marcasite-type FeP2 [Pnnm] was studied in DFT (PBE), where its ρ$_{calc}$ equals 5.088 g/cm^3, its mean nearest-neighbour distance equals 2.247 Å, its cell parameter a equals 4.976 Å, its cell length b equals 5.661 Å, its unit-cell parameter c equals 2.730 Å and its average distance from the P site to its 4 nearest neighbors equals 2.258 Å. In the lab, FeP2 (Pnnm) shows a density of 5.12 g/cm³ (X-ray) and a = 4.99 Å (oP6, on the paper's own axes).
Re2S2SeTe [P3m1] was studied in DFT (PBE) (remark: doubtful: it includes the strain energy of another functional's geometry), where its formation energy per atom equals -0.08 eV per atom.